compound & symmetry & case & functional & remark & result \\
\hline
Y2W2O9 & P21/c, monoclinic & - & DFT-HSE06 & - & calculated smallest direct gap 4.69 eV; bandgap calculated with spin–orbit coupling (SOC) 4.67 eV \\
P2-type NaCoO2 & - & - & DFT-r2SCAN & - & K0 159 GPa \\
Sr4Hf3TiO12 & P-1 & (-112) surface & DFT-r2SCAN & - & surface energy γ 1.39 J m⁻² \\
Tm6NiTe2 & P-62m & - & DFT-r2SCAN & 4f moments left out; the magnetic order is undecided & magnetization M 0.19 Bohr magnetons per atom \\
defect chalcopyrite ZnAl2Se4 & - & - & a search for surface states (r2SCAN) & may differ on a face or cut of like energy & calculated intrusion of empty surface bands into the bulk gap 0.00 eV; calculated band gap narrowing due to occupied surface states 1.04 eV; calculated part of the energy gap Eg taken up by surface states 1.04 eV \\
RbIn4 & I4/mmm & - & r2SCAN+rVV10 & - & rigidity modulus 18 GPa; elastic modulus 45 GPa \\
Dy3CrO6 & R-3, rhombohedral & - & DFT-r2SCAN & - & formation energy per atom -3.54 eV/atom \\
Sc5Si2Te & I4/mcm, tetragonal & - & r2SCAN+rVV10 & - & formation energy per atom -0.86 eV/atom \\
Y16ZrRu15O48 & P-1, triclinic & - & DFT-r2SCAN & - & K0 202 GPa \\
Na4Ge2Si3O12 & R-3c, rhombohedral & - & DFT-r2SCAN & - & calculated bandgap energy 4.52 eV \\
Sc2Mo3O12 & Pbcn, orthorhombic & - & DFT-HSE06 & - & magnetization M 0.00 Bohr magnetons per atom \\
HoNi2Al5 & Immm, orthorhombic & S interstitial defect (S_i) & DFT-r2SCAN & 4f moments left out & binding energy of an extra sulfur atom to the host lattice 0.45 eV; relaxation volume of one S interstitial 16.7 Å^3; M_tot(host cell + one S atom) − M_tot(host cell) 0.00 Bohr magnetons \\